Calculated properties

Task: estimate the GGA-PBEsol result for Nb₅V₃C₃N₅ (space group P3m1, No. 156).
Answer: B0 317 GPa

Task: estimate the r²SCAN result for Ca2NiCu (space group R3m).
Answer: calculated band gap 0.00 eV